First-principles data

- subsurface F migration toward the (100) surface of W, 1.2 F nm⁻², initial state: lowest-energy site 2.15–4.3 Å deep, final state: lowest-energy site ≤ 2.15 Å deep: rev-vdW-DF2 + harmonic transition-state theory (remark: not checked against measurements) log10 k (k in s⁻¹) at 200 °C 12.2, log10 k (k in s⁻¹) at 300 °C 12.4, log10 k (k in s⁻¹) at 400 °C 12.5
- N penetration into Pt(111), θ_N = 10.6 nm⁻² (5 atoms/cell), least-bound atom, IS: lowest subsurface minimum at depth ≤ 2.15 Å, FS: lowest minimum at depth 2.15–4.3 Å, rest of the adlayer still adsorbed: RPBE + harmonic transition-state theory on rescaled rev-vdW-DF2 geometries and vibrations (remark: not checked against measurements) log10 k (k in s⁻¹) at 200 °C 1.7, log10 k (k in s⁻¹) at 300 °C 3.7, log10 k (k in s⁻¹) at 400 °C 5.2
- H penetration into Ru(10-11), 1.5 H/nm², most stable subsurface site at depth ≤ 2.15 Å → most stable site at depth 2.15–4.3 Å, no tunneling correction: BEEF-vdW + harmonic transition-state theory on rescaled rev-vdW-DF2 geometries and vibrations (remark: the same calculation in rev-vdW-DF2 missed its lab check) log10 k (k in s⁻¹) at 200 °C 8.4, log10 k (k in s⁻¹) at 300 °C 9.2, log10 k (k in s⁻¹) at 400 °C 9.8
- C diffusion into the Si-terminated MnP-type RhSi(011) surface, lattice setting b < a < c, 1.3 × 10¹⁴ C atoms/cm², initial state the most stable site at depth ≤ 2.15 Å, final state the most stable site at depth 2.15–4.3 Å: BEEF-vdW + harmonic transition-state theory on rescaled rev-vdW-DF2 geometries and vibrations (remark: not checked against measurements) log10 k (k in s⁻¹) at 200 °C 0.4, log10 k (k in s⁻¹) at 300 °C 2.7, log10 k (k in s⁻¹) at 400 °C 4.3